Task: estimate the HSE06 ΔSCF result for an N atom (bonded to 3 Si at 1.66 to 1.85 Å; 1.7 Å from the defect's centre; 3.6 Å into the amorphous Si3N4 from the interface at the N face (000-1) of Al0.25Ga0.75N) at a Si dangling bond (backed by three N) (charge +1; 4.9 Å into the amorphous Si3N4 from the interface at the N face (000-1) of Al0.25Ga0.75N) in a stack of Al₀.₂₅Ga₀.₇₅N with Si₃N₄ films on its polar faces (remark: atoms' shifts narrowly missed their lab check; one small model of the interface).
Answer: defect-induced shift in the N 1s binding energy of the same atom 1.22 eV

Task: estimate the DFT-r2SCAN result for an interstitial Ag in organosilicate glass (SiCOH) with a methyl-to-Si ratio of 1 (charge +1, Fermi level at mid-gap, mean over cells' lowest sites) (remark: not checked against measurements; the glass is a bond-switching model).
Answer: incorporation energy with respect to bulk Ag 2.24 eV and solution energy relative to an isolated Ag atom -0.63 eV

Q: What does DFT-r2SCAN give for an O atom (bonded to 3 Ga; 2.59 Å from the defect) at an O vacancy (charge +2; the missing O was bonded to 2 Ga and 1 Zn; nearest metals Ga at 1.7 Å, Ga at 2.3 Å, Zn at 2.5 Å, Ga at 3.4 Å and Zn at 3.7 Å) in amorphous phase of In-Ga-Zn-O with 2:3:1 cation stoichiometry (remark: such values missed their lab check; a learned potential made the glass; includes a lasting rearrangement of the glass)?
A: The ¹⁷O quadrupole coupling constant (C_Q) is 5.93 MHz and the asymmetry parameter η of the electric field gradient tensor is 0.65.

Q: What does HSE06 on r²SCAN geometries give for Cd-site Al in the core of the 30° Cd-core Shockley partial in cadmium telluride CdTe [No. 216] (Burgers vector 1/6⟨112⟩, line along ⟨110⟩, glide plane (111), core structure: glide set, unreconstructed, one defect per 18.5 Å of line) (remark: the same calculation in r2SCAN missed its lab check in Si; includes the potential of a charged line, which depends on the cell)?
A: The segregation energy to the dislocation with E_F at VBM + 0.38 eV, sign chosen so that positive means attraction is -0.15 eV and the segregation energy to the dislocation with E_F at VBM + 1.46 eV, sign chosen so that positive means attraction is 0.76 eV.

Task: estimate the DD-r²SCAN result for the phosphorus self-interstitial in indium phosphide InP (net spin 1 μB at charge 0 and 0 μB at charge -1) (remark: such values missed their lab check).
Answer: energy released on relaxing charge state 0 from the equilibrium geometry of charge state -1 to its own 0.33 eV, HR factor, q = 0, starting at the q = -1 geometry 39, effective phonon energy ħΩ in charge state 0, along the 0/-1 configuration coordinate 8 meV, energy released on relaxing charge state -1 from the equilibrium geometry of charge state 0 to its own 0.32 eV, HR factor, q = -1, starting at the q = 0 geometry 25 and effective phonon energy ħΩ in charge state -1, along the 0/-1 configuration coordinate 12 meV

Task: estimate the DFT-r2SCAN result for a fluorine-for-oxygen substitution paired with a calcium-for-hafnium substitution in monoclinic HfO₂ [No. 14] (in its lowest form at each charge) (remark: not checked against measurements).
Answer: lowest eigenvalue of the elastic dipole tensor in charge state -1, with the Fermi level at the VBM (positive for lattice expansion) 6.8 eV, intermediate principal value of the elastic dipole tensor (positive = expansive) for charge state -1, Fermi level at the VBM 8.3 eV and elastic dipole tensor, max. principal value (q = -1, E_F at VBM, > 0 for expansion) 14.7 eV

Q: What does DFT-r2SCAN give for an yttrium-for-hafnium substitution paired with a nitrogen-for-oxygen substitution in ordered Hf₀.₅Zr₀.₅O₂ [No. 7] (polar orthorhombic phase, Hf and Zr in alternate (001) planes, charge +2, on the O site with 2 Zr at 2.04 to 2.16 Å and 1 Hf at 2.13 Å, atom: N with 2 O at 1.46 to 1.48 Å and 2 Zr at 2.12 to 2.28 Å, part of the defect)?
A: The ground-state partial charge on nitrogen from Bader analysis is -0.27 e.

Task: estimate the DFT-r2SCAN result for a vacant aluminum site paired with a hafnium-for-aluminum substitution in rhombohedral AlLaO₃ [No. 167] (charge -2).
Answer: net Bader charge of one oxygen atom located 0.3 Å from the centre of the defect -1.30 e, net Bader charge of one lanthanum atom located 2.6 Å from the centre of the defect 2.13 e, mean Bader charge on 2 O atoms at 2.6 Å from the defect centre -1.46 e, mean Bader charge on 2 O atoms at 2.7 Å from the defect centre -1.44 e, mean Bader charge on 4 O atoms at 2.9 Å from the defect centre -1.45 e and net Bader charge of one oxygen atom located 3.9 Å from the centre of the defect -1.46 e

Task: estimate the DFT-HSE06 result for a vacant silicon site paired with a phosphorus-for-silicon substitution in 3C-SiC [No. 216] (3C polytype, charge 0, spin 3/2, about Cs symmetry, nucleus: Si with 4 C at 1.84 to 1.90 Å, 1.84 Å from the atom with the most spin) (remark: the isotropic part lacks core polarization).
Answer: isotropic part of the ²⁹Si hyperfine tensor 9.96 MHz and anisotropic ²⁹Si hyperfine constant b (A∥ = a + 2b) -0.18 MHz

Q: What does B3LYP-D4/C-PCM give for the third intermediate in the aqueous cleavage of the Si-N bond of Si(NH2)F2-N(SiH3)2 (a cluster model of silicon nitride) by H2F3⁻ (3 further explicit waters, etchant at 1 mol/L, associative path; at this point: adduct)?
A: The Si-N bond distance (bond to the leaving group) is 1.818 Å.

Q: What does PBEsol on r²SCAN+rVV10 geometries give for Mg-doped BaZrO₃ perovskite (1 Mg replacing Ba per 8 f.u.) (stress-free, space group Amm2, pseudocubic axes a ≤ b ≤ c) (remark: not checked against measurements)?
A: The site-averaged aa component of the Ba Born effective charge tensor is 2.63 e, the mean Born effective charge Z*_bb of Ba is 2.75 e, the avg. Ba Born effective charge (BEC, cc component) is 2.75 e, the site-averaged aa component of the Mg Born effective charge tensor is 2.39 e, the mean Born effective charge Z*_bb of Mg is 2.07 e and the avg. Mg Born effective charge (BEC, cc component) is 2.07 e.

Task: estimate the rev-vdW-DF2 result for the Ni adatom at the S surface of suspended single-layer Janus 2H-MoSSe (remark: not checked against measurements).
Answer: uncharged-defect formation energy (μ_Ni from bulk fcc Ni) 1.38 eV

Q: What does DD-r²SCAN give for an indium-for-gallium substitution paired with an iron-for-gallium substitution in gallium nitride GaN (net spin 5 μB at charge 0 and 4 μB at charge -1, in a metastable form at charge -1)?
A: The configuration-coordinate difference ΔQ between the q = 0 and q = -1 equilibrium geometries is 0.96 amu^½ Å and the largest atomic displacement between the 0 and -1 charge states is 0.09 Å.

Q: What does DD-PBE0 on HSE06 geometries give for a zirconium-for-aluminum substitution paired with a carbon-for-nitrogen substitution in aluminum nitride AlN (charge -1, spin 1/2, about Cs symmetry, nucleus: Al with 4 N at 1.84 to 1.90 Å, 3.22 Å from the atom with the most spin, mean of 2 alike)?
A: The ²⁷Al nuclear quadrupole coupling constant (NQCC) is -2.85 MHz and the net spin within the atom's Voronoi cell is 0.011 electrons.

Task: estimate the r²SCAN+rVV10 result for a free-standing (101) slab of tetragonal (P42/nmc) Hf₀.₅Zr₀.₅O₂ with 6 cation layers (indexed on a 3.6 × 3.6 × 5.2 Å cell, Hf and Zr in alternate planes, bare, doped with 1 Zn for Hf and 1 O vacancy per 45 Å² cell, dopants in the middle layers) (remark: not checked against measurements; the doped film is only metastable; includes a rearrangement of a face).
Answer: doping energy with wurtzite ZnO as Zn reservoir and monoclinic HfO₂ as product phase 1.503 eV per Zn and absolute change on doping in the vacuum-level difference between the two faces 0.23 eV

Q: What does DFT-HSE06 give for a platinum interstitial defect in FeSi-type RuSi [No. 198]?
A: The minimum Pt–Si interatomic distance in charge state +1 is 2.16 Å, the minimum Pt–Si interatomic distance in charge state 0 is 2.17 Å, the minimum Pt–Si interatomic distance in charge state -1 is 2.17 Å and the minimum Pt–Si interatomic distance in charge state -2 is 2.16 Å.